- Sr3Lu4O9 (space group R3), zirconium substitutional on lutetium (site 3 of 4), substituted fraction x = 1/8: MACE-MPA-0 (machine-learned potential) ΔE_sub 0.17 eV
- In4Se3S (space group P2/m): r2SCAN+D3(BJ) atomic volume 28.9 Å3/atom
- Sr3Ga2As4 (space group C2/m), zinc substitutional on gallium, substituted fraction x = 1/6: r²SCAN electronic density of states near the Fermi level (within about 0.4 eV) 0.227 states/eV per atom
- Mg2Zn3S4Se (space group Imm2): HISS theoretical Eg^dir 3.827 eV
- CsBeF3 (space group P212121): GGA-PBEsol (remark: without LO-TO splitting) highest phonon wavenumber at q = 0 (without LO–TO splitting) 906 cm-1
- Hf4Ti4C5 (space group R3m), silicon substitutional on carbon (site 3 of 3), substituted fraction x = 1/10: GGA-PBEsol ΔE_sub 1.90 eV
- Mg3Y3PtCuAl (space group P3), neutral yttrium vacancy, simulation box of 27 atoms: r2SCAN+SOC electronic density of states near the Fermi level (within about 0.4 eV) 0.665 states/eV per atom
- SrPd3Au2 (space group P6/mmm), neutral Au vacancy, 36-atom cell, from the pure elements: GGA-PBEsol defect formation enthalpy ΔHf 1.43 eV